Computed values

Task: estimate the DFT-r2SCAN result for Ag3Al4Ba2Mg in P-4m2.
Answer: interband ε2 (0.5 eV) 59, interband ε2 (0.75 eV) 40, interband ε2 (1 eV) 29, interband ε2 (1.25 eV) 25, interband ε2 (1.5 eV) 21 and interband ε2 (2 eV) 12

Task: estimate the r²SCAN+U result for BaTi2(P2O7)2 in C2/c.
Answer: electrons per atom (filled shells, Ba 5p) 6.0, band centre from the valence band top (filled shells, Ba 5p) -13.01 eV, electrons per atom (filled shells, Ti 3d) 2.0, band centre from the valence band top (filled shells, Ti 3d) -3.31 eV, electrons per atom (filled shells, P 3p) 0.9 and band centre from the valence band top (filled shells, P 3p) -7.40 eV